Task: estimate the PBEsol result for TiIrSi2 (Pmc21).
Answer: volume 14.0 Å^3/atom

Task: estimate the MACE-MPA-0 (machine-learned potential) result for a neutral N vacancy (site 4 of 4) in Mg2GeSiN4 (Pc) (32-atom cell, from the pure elements).
Answer: energy of formation 3.16 eV